First-principles data

reaction Ni(tmeda)Cl2* → Ni(CH3N(CH2)CH2CH2N(CH3)CH3)Cl2* + H* on Al/Ni-terminated NiAl(110) precovered with 6.1 Cl per nm², 1.64 nm² cell, tmeda: tetramethylethylenediamine by harmonic transition-state theory on r2SCAN+rVV10//rev-vdW-DF2 (remark: the same calculation in rev-vdW-DF2 missed its lab check on clean surfaces' barriers; the search may have missed a lower arrangement of the layer; the barrier may be too low, as DFT didn't follow the whole path; may be too fast, as any rise to the separated fragments isn't counted; may be bound too weakly, as this method favours another spin) => lg(k_fwd/s⁻¹) at 200 °C 2.1, lg(k_fwd/s⁻¹) at 300 °C 4.2, lg(k_fwd/s⁻¹) at 400 °C 5.6
elementary step CH2CCCHCHC* + * → CHCCCHCHC* + H* on Ir(211) by harmonic transition-state theory on rev-vdW-DF2 (remark: this method missed its lab check on barriers) => lg(k_fwd/s⁻¹) at 200 °C 7.1, lg(k_fwd/s⁻¹) at 300 °C 8.3, lg(k_fwd/s⁻¹) at 400 °C 9.2, log₁₀(k_−1/s⁻¹), reverse step, per site with θ = 1 for each reacting adsorbate, T = 300 °C 4.2
the reaction CH2N* → CH2* + N* on N-terminated ε-TaN(10-11) by harmonic transition-state theory on RPBE//rev-vdW-DF2 => lg(k_fwd/s⁻¹) at 200 °C -1.7, lg(k_fwd/s⁻¹) at 300 °C 0.9, lg(k_fwd/s⁻¹) at 400 °C 2.8, log₁₀(k_−1/s⁻¹), reverse step, per site with θ = 1 for each reacting adsorbate, T = 300 °C -5.8
the reaction Mo((CH3)3CN)2* + O* → Mo(CH3C(CH2)(CH3)N)((CH3)3CN)* + OH* on Mo(321) by harmonic transition-state theory on rev-vdW-DF2 (remark: this method missed its lab check on barriers) => log10 of the forward rate coefficient in s⁻¹ per surface site at 200 °C, for unit coverages of the reactants 1.9, log10 of the forward rate coefficient in s⁻¹ per surface site at 300 °C, for unit coverages of the reactants 3.8, log10 of the forward rate coefficient in s⁻¹ per surface site at 400 °C, for unit coverages of the reactants 5.1, log₁₀(k_−1/s⁻¹), reverse step, per site with θ = 1 for each reacting adsorbate, T = 300 °C 1.4
dissociation of adsorbed Ti(NH2)Cl into adsorbed Ti(NH)Cl and H on the N/Ti-terminated TiN(100) surface by harmonic transition-state theory on RPBE//rev-vdW-DF2 (remark: the barrier may be too low, as DFT didn't follow the whole path) => lg(k_fwd/s⁻¹) at 200 °C 5.4, lg(k_fwd/s⁻¹) at 300 °C 6.7, lg(k_fwd/s⁻¹) at 400 °C 7.6, log₁₀(k_−1/s⁻¹), reverse step, per site with θ = 1 for each reacting adsorbate, T = 300 °C 10.5
CCHCHC(C)C(ads) → CCHCHCC(ads) + C(ads) on Ru(0001) by harmonic transition-state theory on RPBE//rev-vdW-DF2 => lg(k_fwd/s⁻¹) at 200 °C 3.5, lg(k_fwd/s⁻¹) at 300 °C 5.3, lg(k_fwd/s⁻¹) at 400 °C 6.5, log₁₀(k_−1/s⁻¹), reverse step, per site with θ = 1 for each reacting adsorbate, T = 300 °C 2.4
reaction Sc(acac)* + H* → Sc* + Hacac* on Al/Sc-terminated Al3Sc(111), Hacac: acetylacetone (enol), acac: acetylacetonate by harmonic transition-state theory on r2SCAN+rVV10//rev-vdW-DF2 (remark: the same calculation in rev-vdW-DF2 missed its lab check on barriers; the saddle is only one stage's, and another may be higher; the barrier may be too low, as DFT didn't follow the whole path; DFT didn't follow the whole path) => log10 of the forward rate coefficient in s⁻¹ per surface site at 200 °C, for unit coverages of the reactants -29.1, log10 of the forward rate coefficient in s⁻¹ per surface site at 300 °C, for unit coverages of the reactants -21.6, log10 of the forward rate coefficient in s⁻¹ per surface site at 400 °C, for unit coverages of the reactants -16.4, log₁₀(k_−1/s⁻¹), reverse step, per site with θ = 1 for each reacting adsorbate, T = 300 °C 3.1
step c-[CH2CH2CH2CH2CH](ad) → c-[CH2CH2CH2CHCH](ad) + H(ad) on the Si-terminated (112) facet of tetragonal-phase MoSi2 by harmonic transition-state theory on rev-vdW-DF2 (remark: this method missed its lab check on barriers; the barrier may be too low, as DFT didn't follow the whole path) => lg(k_fwd/s⁻¹) at 200 °C -2.7, lg(k_fwd/s⁻¹) at 300 °C 0.0, lg(k_fwd/s⁻¹) at 400 °C 2.0, log₁₀(k_−1/s⁻¹), reverse step, per site with θ = 1 for each reacting adsorbate, T = 300 °C 1.4